DFT results

## rhombohedral sodium hexafluorogallate (Na3GaF6) (R-3, #148), Ge_Ga center, 1-in-4 replacement
PBEsol results
substitution energy E_sub: 2.69 eV

## rock-salt indium(III) arsenide, Ge_As center, 1-in-16 replacement
r²SCAN results
substitution energy E_sub: 0.83 eV

## fluorite-type nickel disilicide, Na_Ni center, 1-in-8 replacement
HSE06 results
substitution energy E_sub: 5.05 eV

## tetragonal ordered In0.6Ga0.4N (I-4m2, #119), Ge_Ga center, 1-in-10 replacement
mBEEF results
remark: doubtful: it includes the strain energy of another functional's geometry
substitution energy E_sub: 0.99 eV

## monoclinic zinc titanium oxide Zn2Ti3O8 (C2/m, #12), Cd_Zn center, 1-in-4 replacement
PET-OMat-S (machine-learned potential) results
substitution energy E_sub: 0.78 eV

## PdAl2 (Fm-3m), Ti substituting for Al, 1 in 32
r2SCAN+D3(BJ) results
remark: doubtful
substitution energy E_sub: 0.82 eV

## rhombohedral Ga4Al3P2As5 (R3m, #160), Si_Ga center (site 3 of 4), 1-in-12 replacement
HSE06 results
remark: doubtful: it includes the strain energy of another functional's geometry
substitution energy E_sub: 1.91 eV

## monoclinic lithium gold oxide Li5AuO4 (C2/m, #12), P_O center, 1-in-16 replacement
BEEF-vdW results
remark: doubtful: it includes the strain energy of another functional's geometry
substitution energy E_sub: 5.09 eV

## rhombohedral scandium nickel chloride Sc7NiCl12 (R-3, #148), Ca_Sc center (next to 6 Cl), 1-in-14 replacement
r2SCAN+rVV10 results
remark: doubtful: it includes the strain energy of another functional's geometry
substitution energy E_sub: -1.49 eV

## tetragonal hafnium copper germanide HfCuGe2 (P4/nmm, #129), Y_Hf center, 1-in-8 replacement
r²SCAN results
substitution energy E_sub: -0.05 eV

## hexagonal lanthanum zinc silicide La4Zn3Si5 (P-6m2, #187), Ga_Zn center (site 1 of 2), 1-in-9 replacement
r2SCAN+SOC results
remark: doubtful: it includes the strain energy of another functional's geometry
substitution energy E_sub: -0.46 eV

## Pt2NiCu9 (P-3m1), Pd substituting for Pt, 1 in 6
vdW-DF3-opt1 results
remark: doubtful: it includes the strain energy of another functional's geometry
substitution energy E_sub: 0.13 eV

## monoclinic Ti-In compound Ti5In2 (C2/m, #12), Ga_In center, 1-in-8 replacement
GAM results
remark: doubtful: it includes the strain energy of another functional's geometry
substitution energy E_sub: -0.85 eV

## monoclinic InAl2BP4 (C2, #5), Ga_B center, 1-in-6 replacement
r²SCAN results
substitution energy E_sub: -2.28 eV

## orthorhombic vanadium(II) selenide (VSe) (Cmcm, #63), Co_V center, 1-in-16 replacement
MACE-MPA-0 (machine-learned potential) results
remark: doubtful
substitution energy E_sub: -0.22 eV

## ScIrGa (Pnma), Pb substituting for Ga, 1 in 8
MACE-MPA-0 (machine-learned potential) results
substitution energy E_sub: 1.71 eV

## tetragonal uranium iridium silicide UIrSi3 (I4mm, #107), Pt_Ir center, 1-in-5 replacement
r²SCAN results
remark: doubtful
substitution energy E_sub: 0.22 eV

## rhombohedral Sr-Pt-Cu-Zn compound SrPtCuZn (R3m, #160), Ag_Zn center, 1-in-8 replacement
PBEsol results
remark: doubtful
substitution energy E_sub: 0.84 eV

## BaMg2Ge2 (I4/mmm), Pb substituting for Mg, 1 in 10
PBEsol results
substitution energy E_sub: 0.84 eV

## monoclinic yttrium scandium nitride YScN2 (P2/m, #10), C_N center (site 2 of 4), 1-in-12 replacement
PBEsol results
substitution energy E_sub: 3.94 eV

## tetragonal Mg-Pt-In compound MgPtIn4 (I4/mcm, #140), Co_Pt center, 1-in-4 replacement
PBEsol results
remark: doubtful
substitution energy E_sub: 1.79 eV

## CdZn6O7 (Imm2), Al substituting for Zn (site 3 of 3), 1 in 12
r2SCAN+D4 results
substitution energy E_sub: -3.25 eV

## tetragonal V-W compound V8W (I4/mmm, #139), Nb_V center (14-fold site), 1-in-24 replacement
PBEsol results
substitution energy E_sub: 0.23 eV

## rhombohedral platinum telluride PtTe (R-3m, #166), P_Pt center, 1-in-14 replacement
HSE06 results
remark: doubtful: it includes the strain energy of another functional's geometry
substitution energy E_sub: 1.72 eV